Hf2CoRhSb2 in Pm; r2SCAN; cell volume per atom 19 Å³/atom
tetragonal Al9Hf2Li in P4/mmm; r2SCAN; DOS at the Fermi level (SOC included) 0.38 per eV per atom; spin-orbit-corrected cohesive energy E_coh 4.14 eV/atom
orthorhombic Nb2CaS4 in Pbcm; r2SCAN; ΔE(VB1–VB2) 0.51 eV
orthorhombic MgRb2Br3Cl in Immm; r2SCAN+rVV10; computed min. direct gap 5.01 eV
orthorhombic RhPbCsF6 in Imma; r2SCAN shifted to the HSE06 gap; photon energy hν at the 1 per micron onset of direct absorption 3.23 eV; computed energy difference ΔE (absorption onset minus band gap) 0.30 eV; photon energy hν at the 10 per micron onset of direct absorption 6.37 eV; direct absorption coefficient at 589 nm 0.00 per μm; maximum theoretical PV efficiency for a 0.5-micrometer-thick absorber (direct absorption only) 2.4 %
tetragonal AlAu4Mg3 in P4/mmm; r2SCAN; colour parameter L* 94; a* (CIELAB colour) -1; b* 0.00; chroma C* 1
monoclinic Au2Ag2Mg3 in C2/m; r2SCAN; hyperbolic bandwidth 0.00 eV; mean ε2 over 800–2500 nm (interband only, no Drude term) 29
tetragonal ZnAgHf4 in P4/mmm; r2SCAN; cell volume per atom 20 Å³/atom
tetragonal BiSc8Sb5 in I-4; r2SCAN; Sc 3d orbital occupancy per atom 1.9; mean energy of the filled scandium 3d states measured from the Fermi level -2.09 eV; Bi 6s orbital occupancy per atom 1.7; mean energy of the filled bismuth 6s states measured from the Fermi level -11.67 eV; Bi 6p orbital occupancy per atom 4.0; mean energy of the filled bismuth 6p states measured from the Fermi level -3.13 eV
orthorhombic Sn2VZr8 in Immm; r2SCAN; modulus of the V atomic spin moment with SO coupling 1.51 Bohr magnetons; net μ_spin (SOC) 0.74 μB per formula unit
monoclinic Ag2PtBa4 in C2/m; r2SCAN; unscreened Drude plasma energy 2.37 eV; lowest unscreened intraband plasma energy over electric-field directions 1.97 eV; lowest plasmon energy ħω_pl 6.11 eV; plasmonic figure of merit −ε′/ε″ at 633 nm 0.35; solar-weighted absorptance of an optically thick sample 48 %; daylight transmittance of a 10 nm film 45 %
tetragonal RuLi6N4 in P4_2/nmc; r2SCAN; computed min. direct gap 0.49 eV